Calculated properties

| Compound | Space group | Theory | Result |
|---|---|---|---|
| Ag3Pt | Pm-3m | r2SCAN | density 12.95 g/cm³; mean distance to the nearest neighbour 2.865 Å; lattice constant a 4.052 Å; mean distance from the Pt site to its 12 nearest neighbours 2.865 Å |
| Li4O6SnTi | C2/m | r2SCAN | density 4.107 g/cm³; mean distance to the nearest neighbour 1.959 Å; lattice constant a 8.096 Å; lattice constant b 6.124 Å; lattice constant c 5.150 Å; β of the conventional cell 113.2 ° |
| AgBr2Cl4Fr2Sb | I4/mmm | r2SCAN | density 4.949 g/cm³; mean distance to the nearest neighbour 2.928 Å; lattice constant a 7.652 Å; lattice constant c 11.20 Å; mean distance from the Sb site to its 6 nearest neighbours 2.712 Å |
| Ge2Ta2WZr | I4mm | r2SCAN | density 12.35 g/cm³; mean distance to the nearest neighbour 2.692 Å; lattice constant a 3.845 Å; lattice constant c 14.23 Å; mean distance from the W site to its 5 nearest neighbours 2.745 Å |